First-principles data

When the reaction O-BMe2* + NH3 → O-BMe(NH2)* + CH4 (co-reactant's ligand exchange; following O-H* + BMe3 → O-BMe2* + CH4; the grafted B is bonded to one O of the surface) on α-cristobalite SiO$_{2}$(101) slab with 4.9 single Si–OH groups per square nanometer of surface (1.63 nm² cell) is calculated with r2SCAN+rVV10, the saddle-point distance R(B···N) of the bond formed in the reaction is 1.59 Å, the saddle-point distance R(H···O) of the bond formed in the reaction is 1.61 Å, the saddle-point distance R(H···C) of the bond formed in the reaction is 1.24 Å, the saddle-point distance R(N···H) of the bond broken in the reaction is 1.06 Å, the saddle-point distance R(O···H) of the bond broken in the reaction is 1.45 Å and the saddle-point distance R(B···C) of the bond broken in the reaction is 1.90 Å.